Simulation summary

Task: estimate the DFT-HSE06 result for a silicon-on-yttrium substitution (SiY) in cubic Y₂O₃ (charge +2, spin 1/2, on the Y site with 6 O at a mean 2.28 Å, about C1 symmetry, nucleus: O with 1 Si at 1.68 Å and 3 Y at 2.48 to 2.78 Å, 2.75 Å from the atom with the most spin).
Answer: oxygen-17 hyperfine interaction tensor eigenvalue closest to zero 1.89 MHz, ¹⁷O A-tensor eigenvalue of intermediate magnitude 2.09 MHz, oxygen-17 hyperfine interaction tensor eigenvalue farthest from zero -27.1 MHz and A_iso^core(¹⁷O) 8.06 MHz

Task: estimate the DFT-HSE06 result for an iridium-on-zirconium substitution (IrZr) in m-ZrO₂ (charge +1, spin 1, about C1 symmetry, nucleus: O with 1 Ir at 1.98 Å and 2 Zr at 2.20 to 2.22 Å, 1.98 Å from the atom with the most spin) (remark: the ground state is unsure).
Answer: oxygen-17 hyperfine interaction tensor eigenvalue closest to zero 3.62 MHz, ¹⁷O A-tensor eigenvalue of intermediate magnitude 5.14 MHz, oxygen-17 hyperfine interaction tensor eigenvalue farthest from zero -23.9 MHz and A_iso^core(¹⁷O) 6.75 MHz

Q: What does DFT-HSE06 give for a copper–yttrium defect pair (Cuᵢ–Y_Hf) in monoclinic HfO₂ (charge +1, spin 1/2, about C1 symmetry, nucleus: O with 1 Cu at 1.91 Å, 2 Hf at 2.10 to 2.18 Å and 1 Y at 2.26 Å, 1.91 Å from the atom with the most spin)?
A: The oxygen-17 hyperfine interaction tensor eigenvalue closest to zero is -23.1 MHz, the ¹⁷O A-tensor eigenvalue of intermediate magnitude is -23.3 MHz, the oxygen-17 hyperfine interaction tensor eigenvalue farthest from zero is -71.9 MHz and the A_iso^core(¹⁷O) is 12.9 MHz.

Q: What does DFT-HSE06 give for Cr on Ti's site in anatase TiO2 in I41/amd (charge +1, spin 1/2, about Cs symmetry, nucleus: O with 1 Cr at 1.78 Å and 2 Ti at 2.02 to 2.03 Å, 1.78 Å from the atom with the most spin)?
A: The oxygen-17 hyperfine interaction tensor eigenvalue closest to zero is 7.06 MHz, the ¹⁷O A-tensor eigenvalue of intermediate magnitude is -11.4 MHz, the oxygen-17 hyperfine interaction tensor eigenvalue farthest from zero is 18.9 MHz and the A_iso^core(¹⁷O) is -5.30 MHz.

Q: What does DFT-HSE06 give for a silicon–lanthanum defect pair (SiAl–LaAl) in corundum (Al₂O₃) (charge 0, spin 1/2, about C1 symmetry, nucleus: O with 1 Si at 1.71 Å, 2 Al at 1.83 to 1.93 Å and 1 La at 2.55 Å, 1.71 Å from the atom with the most spin) (remark: this charge is never the stable one)?
A: The oxygen-17 hyperfine interaction tensor eigenvalue closest to zero is -108 MHz, the ¹⁷O A-tensor eigenvalue of intermediate magnitude is -109 MHz, the oxygen-17 hyperfine interaction tensor eigenvalue farthest from zero is -146 MHz and the A_iso^core(¹⁷O) is 7.89 MHz.

Q: What does DFT-HSE06 give for a technetium-on-silicon substitution (TcSi) in alpha-quartz SiO₂ in P3₂21 (charge +1, spin 1, about C2 symmetry, nucleus: O with 2 Si at 1.60 to 1.62 Å, 4.1 Å from the atom with the most spin, mean of 2 alike)?
A: The oxygen-17 hyperfine interaction tensor eigenvalue closest to zero is -0.44 MHz, the ¹⁷O A-tensor eigenvalue of intermediate magnitude is -0.55 MHz, the oxygen-17 hyperfine interaction tensor eigenvalue farthest from zero is -1.46 MHz and the A_iso^core(¹⁷O) is 0.12 MHz.

Task: estimate the DFT-HSE06 result for a fluorine–boron defect pair (FO–BSi) in hafnon (HfSiO₄) (charge +1, spin 1/2, about Cs symmetry, nucleus: O with 1 B at 1.35 Å and 2 Hf at 2.19 to 2.31 Å, 2.41 Å from the atom with the most spin, mean of 2 alike).
Answer: oxygen-17 hyperfine interaction tensor eigenvalue closest to zero 8.04 MHz, ¹⁷O A-tensor eigenvalue of intermediate magnitude 8.17 MHz, oxygen-17 hyperfine interaction tensor eigenvalue farthest from zero -29.5 MHz and A_iso^core(¹⁷O) 10.4 MHz

Q: What does DFT-HSE06 give for a scandium–boron defect pair (ScMg–BMg) in cubic MgO in Fm3̄m (charge -1, spin 1/2, about Cs symmetry, nucleus: O with 5 Mg at 1.98 to 2.06 Å, 3.23 Å from the atom with the most spin)?
A: The oxygen-17 hyperfine interaction tensor eigenvalue closest to zero is -11.0 MHz, the ¹⁷O A-tensor eigenvalue of intermediate magnitude is -11.0 MHz, the oxygen-17 hyperfine interaction tensor eigenvalue farthest from zero is -17.2 MHz and the A_iso^core(¹⁷O) is 1.33 MHz.

Q: What does DFT-HSE06 give for a boron–boron defect pair (BSi–BSi) in sinoite (Si₂N₂O) (charge -1, spin 1/2, about C1 symmetry, nucleus: O with 2 Si at 1.62 to 1.63 Å, 2.82 Å from the atom with the most spin)?
A: The oxygen-17 hyperfine interaction tensor eigenvalue closest to zero is -0.52 MHz, the ¹⁷O A-tensor eigenvalue of intermediate magnitude is -0.59 MHz, the oxygen-17 hyperfine interaction tensor eigenvalue farthest from zero is -9.80 MHz and the A_iso^core(¹⁷O) is 2.27 MHz.

Task: estimate the DFT-HSE06 result for N on O's site next to N on O's site in rutile GeO2 in P42/mnm (charge +1, spin 1/2, about C1 symmetry, nucleus: O with 3 Ge at 1.85 to 1.93 Å, 2.43 Å from the atom with the most spin) (remark: this charge is never the stable one).
Answer: oxygen-17 hyperfine interaction tensor eigenvalue closest to zero -4.97 MHz, ¹⁷O A-tensor eigenvalue of intermediate magnitude -5.27 MHz, oxygen-17 hyperfine interaction tensor eigenvalue farthest from zero -18.3 MHz and A_iso^core(¹⁷O) 3.02 MHz

Q: What does DFT-HSE06 give for Si on Ga's site next to Ti on Ga's site in beta-Ga2O3 in C2/m (charge +1, spin 1/2, on the Ga site with 4 O at a mean 1.84 Å and the Ga site with 6 O at a mean 2.00 Å, about Cs symmetry, nucleus: O with 2 Ga at 1.85 Å and 1 Ti at 1.96 Å, 1.96 Å from the atom with the most spin)?
A: The oxygen-17 hyperfine interaction tensor eigenvalue closest to zero is 3.05 MHz, the ¹⁷O A-tensor eigenvalue of intermediate magnitude is 4.03 MHz, the oxygen-17 hyperfine interaction tensor eigenvalue farthest from zero is 5.15 MHz and the A_iso^core(¹⁷O) is -1.50 MHz.

Q: What does DFT-HSE06 give for a germanium–germanium defect pair (GeLa–GeLa) in hexagonal La₂O₃ (charge +1, spin 1/2, about C1 symmetry, nucleus: O with 1 Ge at 1.80 Å and 3 La at 2.52 to 2.72 Å, 1.8 Å from the atom with the most spin, mean of 2 alike) (remark: this charge is never the stable one)?
A: The oxygen-17 hyperfine interaction tensor eigenvalue closest to zero is -23.8 MHz, the ¹⁷O A-tensor eigenvalue of intermediate magnitude is -24.0 MHz, the oxygen-17 hyperfine interaction tensor eigenvalue farthest from zero is -73.9 MHz and the A_iso^core(¹⁷O) is 13.1 MHz.

Q: What does DFT-HSE06 give for a hydrogen–lanthanum defect pair (Hᵢ–La_Hf) in HfZrO₄ in Pc (polar orthorhombic phase, Hf and Zr in alternate (001) planes, charge -1, spin 1/2, about C1 symmetry, nucleus: O with 1 H at 1.02 Å, 1 Hf at 2.09 Å, 1 Zr at 2.22 Å and 1 La at 2.48 Å, 3.51 Å from the atom with the most spin) (remark: this charge is never the stable one)?
A: The oxygen-17 hyperfine interaction tensor eigenvalue closest to zero is -63.2 MHz, the ¹⁷O A-tensor eigenvalue of intermediate magnitude is -63.2 MHz, the oxygen-17 hyperfine interaction tensor eigenvalue farthest from zero is -97.9 MHz and the A_iso^core(¹⁷O) is 8.59 MHz.